First-principles data

Crystal & Space group & experimental value & Theory & Result \\
\hline
Ni4Be5Si2 & P-3m1 & - & PBEsol & ρ_calc 5.24 g/cm^3; decomposition energy (negative if stable) 26 meV atom⁻¹; density of states at the Fermi energy 0.28 per eV per atom \\
AlB2-type CaGa2 & - & - & r2SCAN & ρ_calc 4.35 g/cm^3; decomposition energy (negative if stable) 22 meV atom⁻¹; density of states at the Fermi energy 0.45 per eV per atom \\
copper indium sulfide & P3m1 & CuInS2 (chalcopyrite, I-42d): density = 4.75 g/cm³ & r2SCAN & ρ_calc 5.21 g/cm^3; decomposition energy (negative if stable) 89 meV atom⁻¹; E_coh per atom 3.60 eV atom⁻¹ \\
Pt4AsS7 & P2/m & - & r2SCAN & ρ_calc 7.48 g/cm^3; decomposition energy (negative if stable) 28 meV atom⁻¹; E_coh per atom 4.30 eV atom⁻¹ \\
AlReO4 & C2/m & - & r2SCAN & ρ_calc 7.90 g/cm^3; E_coh per atom 6.13 eV atom⁻¹; density of states at the Fermi energy 0.166 per eV per atom \\
GeS & R-3m & GeS (amorphous): density = 3.31 g/cm³ (red-brown form, specific gravity) & r2SCAN+D4 & ρ_calc 4.06 g/cm^3; decomposition energy (negative if stable) 40 meV atom⁻¹ \\
Hg2SnSiP4 & I-4 & - & r2SCAN & ρ_calc 6.00 g/cm^3; decomposition energy (negative if stable) 16 meV atom⁻¹; E_coh per atom 2.86 eV atom⁻¹ \\
Nb4CN2S2 & P-3m1 & - & vdW-DF3-opt2 & ρ_calc 6.58 g/cm^3; decomposition energy (negative if stable) 59 meV atom⁻¹; density of states at the Fermi energy 0.35 per eV per atom \\
CH & P63/mmc & - & r2SCAN+rVV10 & ρ_calc 1.60 g/cm^3; decomposition energy (negative if stable) 43 meV atom⁻¹; E_coh per atom 5.14 eV atom⁻¹ \\
Ca6Ta7N14 & R-3 & - & r2SCAN & ρ_calc 8.48 g/cm^3; decomposition energy (negative if stable) 12 meV atom⁻¹; E_coh per atom 6.43 eV atom⁻¹; density of states at the Fermi energy 0.27 per eV per atom \\
Cu2ZnS6 & Pnnm & - & r2SCAN+rVV10 & ρ_calc 4.27 g/cm^3; decomposition energy (negative if stable) 63 meV atom⁻¹; E_coh per atom 3.44 eV atom⁻¹; density of states at the Fermi energy 0.34 per eV per atom \\
PbGe3O8 & Cmmm & - & r2SCAN & ρ_calc 7.36 g/cm^3; decomposition energy (negative if stable) 91 meV atom⁻¹; E_coh per atom 4.62 eV atom⁻¹ \\